We ran HSE on a (10-10)-oriented hexagonal Sn3Pd2IrLa3 surface in #189 (d_slab = 13.1 Å) and found that its calculated VBM–CBM gap is 0.00 eV.
When cubic BeMgC in #216 is calculated with DD-PBE0, the calculated VBM–CBM gap is 1.72 eV.
We ran HSE on the (010) surface of Ba2Cu2BiS5 in C2/m (4.0 Å film) and found that its density of states N(E) averaged over approximately E_F ± 0.2 eV is 0.434 states/eV per atom.
When a neutral Na-on-Li antisite defect in trigonal Be2LiNaP2 in #164 (supercell size: 54 atoms) is calculated with r²SCAN, the mean outward NN displacement Δr around the defect is 0.061 Å and the maximum displacement of a host atom from its unrelaxed position is 0.084 Å.
When the (001) surface of RuAl2 in I4/mmm (8.4 Å film) is calculated with r²SCAN, the WF is 2.94 eV.
When a (10-10)-oriented hexagonal AlAg2Ba surface in #194 (d_slab = 4.0 Å) is calculated with GGA-PBEsol, the WF is 3.51 eV.
When a neutral Ca-on-Ga antisite defect (8-fold site) in tetragonal Ga3IrCa in #107 (supercell size: 25 atoms) is calculated with GGA-PBEsol, the density of states N(E) averaged over approximately E_F ± 0.4 eV is 0.469 states/eV per atom.
We ran HSE on a neutral O vacancy defect (site 7 of 8) in monoclinic Ti2HfGeO8 in #6 (supercell size: 24 atoms) and found that its mean outward NN displacement Δr around the defect is -0.061 Å and its maximum displacement of a host atom from its unrelaxed position is 0.258 Å.
We ran r²SCAN on a two-dimensional structure of tetragonal BiTi in #129 (N = 3 layers) and found that its WF is 4.35 eV.
We ran optB88-vdW on orthorhombic TlVNb4 in #38 (remark: doubtful: it includes the strain energy of another functional's geometry) and found that its mixing energy relative to V5Tl and Nb5Tl in the Cmmm structure is 39.19 meV per atom.
We ran r²SCAN on a (0001)-oriented rhombohedral Zn2PdMg4 surface in #166 (d_slab = 21.6 Å) and found that its average nearest-neighbor distance ⟨d_NN⟩ is 2.708 Å, its film thickness (nucleus to nucleus) is 19.79 Å and its shortest nearest-neighbor distance is 2.665 Å.
When tetragonal AuNb3 in #123 is calculated with r2SCAN+SOC, the density of states N(E) averaged over approximately E_F ± 0.4 eV is 0.868 states/eV per atom.